First-principles data

| crystal | space group | system | theory | a_iso(¹⁴N) [MHz] | nitrogen-14 anisotropic hyperfine parameter (A∥ − a)/2 [MHz] | ¹⁴N nuclear quadrupole coupling constant [MHz] | net unpaired spin inside the atomic Voronoi polyhedron [electrons] |
|---|---|---|---|---|---|---|---|
| AlN | - | Co-for-Al substitution, charge -1, spin 3/2, about C3v symmetry, nucleus: N with 4 Al at 1.89 to 1.90 Å, 3.09 Å from the atom with the most spin | DD-PBE0 on HSE06 geometries | 0.66 | 0.30 | -0.02 | 0.009 |
| GaN | - | Ca-for-Ga substitution, charge 0, spin 1/2, about Cs symmetry, nucleus: N with 3 Ga at 1.96 to 1.98 Å and 1 Ca at 2.26 Å, with the most spin | DD-PBE0 on HSE06 geometries | 24.9 | 34.0 | 3.55 | 0.717 |
| h-BN | P63/mmc | N on B's site next to a vacancy of B, at the measured lattice, charge -2, spin 1/2, about C1 symmetry, nucleus: N with 3 N at 1.29 to 1.42 Å, part of the defect and with the most spin | DD-PBE0 on HSE06 geometries | 33.5 | 26.5 | -6.05 | 0.387 |